Task: estimate the r2SCAN+rVV10 on r2SCAN geometries result for an Na atom inserted into amorphous SrTiO₃ (q = +1, midgap Fermi level, mean over the most stable site in each supercell) (remark: not checked against measurements; a learned potential made the glass).
Answer: solution energy (against bulk Na) -2.02 eV and solution energy (against a free Na atom) -3.16 eV

Q: What does rev-vdW-DF2 on r2SCAN+rVV10 geometries give for one NO molecule in BPSG with an atomic ratio B:P:Si = 3:2:14 (modeled as Si₂₈B₆P₄O₇₅) (lowest-energy site in one cell, centered 2.89 Å from the nearest atom of the pristine glass, shortest contact N–O 2.78 Å) (remark: not checked against measurements; the glass is a bond-switching model; the search can miss sites where the gas takes an electron or reacts)?
A: The solution energy (from the free gas, negative if bound) is -0.29 eV.

Q: What does DD-PBE0 on r2SCAN geometries give for a single Mo interstitial in amorphous SiO₂ containing one OH group for every six Si atoms (in the 0 charge state, mean over the most stable site of each cell) (remark: not checked against measurements; the glass is a bond-switching model; this method may prefer other sites)?
A: The solution energy (against a free Mo atom) is -2.14 eV.

Task: estimate the r2SCAN on r2SCAN+rVV10 geometries result for one Ar atom in Al₂O₃ glass (lowest-energy site in one cell, centered 2.51 Å from the nearest atom of the pristine glass, shortest contact Ar–O 2.69 Å) (remark: not checked against measurements; a learned potential made the glass).
Answer: solution energy (from the free gas, negative if bound) 0.98 eV

Task: estimate the r2SCAN+rVV10 result for one H2 molecule in SiO₂ glass (lowest-energy site in one cell, centered 3.06 Å from the nearest atom of the pristine glass, shortest contact H–O 2.78 Å) (remark: not checked against measurements; a learned potential made the glass).
Answer: solution energy (from the free gas, negative if bound) -0.14 eV and zero-point correction to the solution energy 0.05 eV

Task: estimate the RPBE on rescaled r2SCAN geometries result for interstitial H in Pd [Fm-3m] (most stable site, H taken from H2 gas) (remark: run without spin, though r2SCAN would give the crystal moments).
Answer: solution energy (without zero-point energy) 0.05 eV and solution energy (with zero-point energy from r2SCAN) -0.03 eV

Q: What does optB86b-vdW on r2SCAN geometries give for Pd on Ni's site in NiAl [Pm-3m] (remark: not checked against measurements)?
A: The solution energy (against bulk Pd and bulk Ni) is -0.18 eV.

Q: What does PBEsol on r2SCAN geometries give for Mo on Nb's site in Nb2N [P-31m] (remark: not checked against measurements)?
A: The solution energy (against bulk Mo and bulk Nb) is 0.99 eV.

Q: What does PBEsol on rescaled r2SCAN geometries give for H bound to a monovacancy in Ag (silver) [Fm3̄m] (H adjacent to 5 Ag, relative to the vacancy-free host and H₂ gas) (remark: not checked against measurements)?
A: The solution energy (without zero-point energy) is 1.19 eV and the solution energy (with zero-point energy from r2SCAN) is 1.16 eV.

Q: What does rev-vdW-DF2 on r2SCAN+rVV10 geometries give for one triplet O2 molecule in organosilicate glass (SiCOH) with one methyl group to each Si (modelled as Si22C22O33H66) (at one cell's lowest site, centred 2.47 Å from the nearest atom of the undisturbed glass, closest contact O to H 2.75 Å) (remark: not checked against measurements; the glass is a bond-switching model; the search can miss sites where the gas takes an electron or reacts)?
A: The solution energy (from the free gas, negative if bound) is -0.19 eV.

Task: estimate the r2SCAN+rVV10 result for one CO2 molecule in P2O5-SiO2 glass with an atomic ratio Si:P of 8:1 (model composition Si₃₂P₄O₇₄) (lowest-energy site in one cell, centered 2.64 Å from the nearest atom of the pristine glass, shortest contact C–O 2.68 Å) (remark: not checked against measurements; the glass is a bond-switching model).
Answer: solution energy (from the free gas, negative if bound) -0.55 eV and zero-point correction to the solution energy 0.04 eV

Task: estimate the HSE06 on r2SCAN geometries result for an extra Sn atom in OSG (SiCOH) in which one quarter of the bridges are CH₂ (in the 0 charge state, mean over the most stable site of each cell) (remark: not checked against measurements; the glass is a bond-switching model).
Answer: solution energy (against a free Sn atom) -0.94 eV

Q: What does r2SCAN+rVV10 on r2SCAN geometries give for an Sc atom inserted into amorphous Si₃N₄ (q = +2, midgap Fermi level, mean over the most stable site in each supercell) (remark: not checked against measurements; a learned potential made the glass; the guest binds to a flaw of the glass in some cells; an electronic state is unsure; the glass settled further in some cells)?
A: The solution energy (against bulk Sc) is -1.11 eV and the solution energy (against a free Sc atom) is -5.31 eV.

Q: What does rev-vdW-DF2 on r2SCAN+rVV10 geometries give for one He atom in amorphous hydrogenated carbon (a-C:H) containing 36 at.% hydrogen (C₉₆H₅₄ model) (lowest-energy site in one cell, centered 2.65 Å from the nearest atom of the pristine glass, shortest contact He–H 2.65 Å) (remark: not checked against measurements; the glass is a bond-switching model)?
A: The solution energy (from the free gas, negative if bound) is -0.06 eV.

Q: What does r²SCAN give for a substitutional Ti impurity (Ti(Rh)) in Rh (rhodium) [Fm3̄m] (remark: not checked against measurements)?
A: The solution energy (against bulk Ti) is -2.63 eV.

Q: What does HSE06 on r2SCAN geometries give for an extra Ru atom in amorphous SiO2 with one OH group to six Si (charge +3, Fermi level at mid-gap, mean over cells' lowest sites) (remark: not checked against measurements; the glass is a bond-switching model)?
A: The solution energy (against a free Ru atom) is 2.67 eV.

Task: estimate the RPBE on rescaled r2SCAN geometries result for O bound to a monovacancy in W (tungsten) [Pm3̄n] (the lowest of the inequivalent W sites, O next to 4 W, including the vacancy's formation, O taken from H2O with release of H2) (remark: not checked against measurements).
Answer: solution energy (without zero-point energy) 4.31 eV and solution energy (with zero-point energy from r2SCAN) 4.09 eV

Q: What does rev-vdW-DF2 on r2SCAN+rVV10 geometries give for one CO molecule in amorphous SiO2 with one OH group to six Si (modelled as Si36O75H6) (at one cell's lowest site, centred 3.06 Å from the nearest atom of the undisturbed glass, closest contact C to H 2.16 Å) (remark: not checked against measurements; the glass is a bond-switching model)?
A: The solution energy (from the free gas, negative if bound) is -0.26 eV.

Q: What does PBEsol on r2SCAN geometries give for an extra Y atom in amorphous TaN (relaxed from the largest voids, mean over sites) (remark: not checked against measurements; a learned potential made the glass)?
A: The solution energy (against bulk Y) is -1.52 eV.

Task: estimate the PBEsol on r2SCAN geometries result for an Ga atom inserted into amorphous SiO₂ (q = +3, midgap Fermi level, mean over the most stable site in each supercell) (remark: not checked against measurements; a learned potential made the glass).
Answer: solution energy (against bulk Ga) 6.32 eV and solution energy (against a free Ga atom) 3.25 eV

Q: What does RPBE on r2SCAN geometries give for an Al atom inserted into amorphous Cu₅₀Ta₅₀ (inserted into the largest voids, then relaxed, average over sites) (remark: not checked against measurements; a learned potential made the glass)?
A: The solution energy (against bulk Al) is -0.24 eV and the solution energy at the easiest hop's saddle (against bulk Al) is 0.77 eV.

Task: estimate the PBEsol on r2SCAN geometries result for a W substitutional on Al (W(Al)) in Al₃Sc (scandium trialuminide) [Pm3̄m] (Δμi ≤ 0 and vacancy E_f ≥ 0 as the only bounds on the rich limits, no limits from other compounds) (remark: not checked against measurements).
Answer: solution energy (Al-rich, W from bulk W) 1.36 eV and solution energy (Sc-rich, W from bulk W) 0.73 eV

Q: What does r2SCAN+rVV10 give for one H2 molecule in organosilicate glass (SiCOH) with CH2 as a quarter of its bridges (modelled as Si32C16O48H32) (at one cell's lowest site, centred 2.73 Å from the nearest atom of the undisturbed glass, closest contact H to H 2.65 Å) (remark: not checked against measurements; the glass is a bond-switching model)?
A: The solution energy (from the free gas, negative if bound) is -0.11 eV and the zero-point correction to the solution energy is 0.05 eV.

Task: estimate the optB86b-vdW on r2SCAN geometries result for Li on Ta's site in TaSi2 [P6222] (remark: not checked against measurements).
Answer: solution energy (against bulk Li and bulk Ta) 1.99 eV

Q: What does r2SCAN+rVV10 on r2SCAN geometries give for ruthenium interstitial in amorphous SiBCN with 8% hydrogen (q = +1, midgap Fermi level, mean over the most stable site in each supercell) (remark: not checked against measurements; the glass is a bond-switching model; the guest binds to a flaw of the glass in some cells; charge or spin leaves the guest in some cells; the glass settled further in some cells)?
A: The solution energy (against bulk Ru) is 1.44 eV and the solution energy (against a free Ru atom) is -5.23 eV.

Task: estimate the optB86b-vdW on r2SCAN geometries result for a Cu substitutional on N (Cu(N)) in VN (vanadium nitride) [P6̄m2] (remark: not checked against measurements).
Answer: solution energy (against bulk Cu and N2) 8.69 eV

Task: estimate the r²SCAN result for an Ti atom inserted into amorphous TiSi (inserted into the largest voids, then relaxed, average over sites) (remark: not checked against measurements; a learned potential made the glass).
Answer: solution energy (against bulk Ti) -0.22 eV

Q: What does PBEsol on r2SCAN geometries give for an extra Ga atom in amorphous Si4O5N2 (charge +3, Fermi level at mid-gap, mean over cells' lowest sites) (remark: not checked against measurements; a learned potential made the glass)?
A: The solution energy (against bulk Ga) is 5.25 eV and the solution energy (against a free Ga atom) is 2.18 eV.

Task: estimate the PBEsol on r2SCAN geometries result for a Mg substitutional on Si (Mg(Si)) in NiSi (nickel monosilicide) [Pnma] (remark: not checked against measurements).
Answer: solution energy (against bulk Mg and bulk Si) 0.84 eV

Task: estimate the r2SCAN on r2SCAN+rVV10 geometries result for one NH3 molecule in organosilicate glass (SiCOH) with CH3/Si = 2/3 (Si₂₇C₁₈O₄₅H₅₄ model) (most stable location in one simulation box, center-to-nearest-atom distance in undisturbed glass: 1.19 Å, shortest H···H contact: 2.44 Å) (remark: not checked against measurements; the glass is a bond-switching model).
Answer: solution energy (from the free gas, negative if bound) -0.21 eV

Q: What does RPBE on rescaled r2SCAN geometries give for the bound O–vacancy pair, with the vacancy on the Ru site, in RuSi (ruthenium monosilicide) [Pm3̄m] (O coordinated by 2 Si and 1 Ru, vacancy formation energy included, O from H₂O releasing H₂, removed Ru referenced to elemental Ru) (remark: not checked against measurements)?
A: The solution energy (without zero-point energy) is 3.83 eV and the solution energy (with zero-point energy from r2SCAN) is 3.62 eV.

Q: What does RPBE on r2SCAN geometries give for an P atom inserted into amorphous Ta₃₆Si₁₄N₅₀ (inserted into the largest voids, then relaxed, average over sites) (remark: not checked against measurements; a learned potential made the glass; the glass settled further at some sites)?
A: The solution energy (against bulk P) is 0.52 eV.